CrW2CN2 (Amm2), +0.5% uniaxial strain along [100]
functional: PBEsol
longest center-to-vertex distance in the C coordination polyhedron: 2.164 angstrom
mean transverse strain ε_trans: -0.098 %

Hf3Zr2C5 (C2/m), -1.6% uniaxial strain along [001]
functional: PBE
longest center-to-vertex distance in the C coordination polyhedron: 2.343 angstrom
mean transverse strain ε_trans: 0.359 %